Simulation summary

Gallium at the germanium position (Ga_Ge) in ordered Ge0.25Si0.75 (P-4m2, no. 115) (an ordered alloy) was studied in DD-RSH-CAM (remark: may be too deep; this method missed its lab check), where its transition level ε(0/−1) measured from the VBM equals 0.23 eV and its transition level ε(0/−1) measured down from the CBM equals 0.66 eV.